Simulation summary

## Si2Cl6 on clean Rh(111), not dissociated, surface concentration 1.01E14 cm-2
rev-vdW-DF2 results
remark: at best metastable, as a reacted form is lower in r2SCAN+rVV10
minimum Cl-Rh distance between adsorbate Cl and surface Rh: 2.52 angstrom